| Crystal | Case | Theory | Remark | Shortest Ti–Ni interatomic distance [Å] | Shortest Ti–Al interatomic distance [Å] | Shortest titanium-titanium distance [Å] | net Bader charge of the Ti solute atom [e] | Solute-induced expansion normal to the boundary (relative to the clean boundary) [Å] |
|---|---|---|---|---|---|---|---|---|
| Ni-site Ti in the Σ5 (210)/[001] symmetric tilt GB of NiAl with the CsCl structure | 5.45 solute atoms per nm² | r2SCAN | the solute changed the boundary's structure | 2.54 | 2.71 | 2.86 | 1.00 | 0.60 |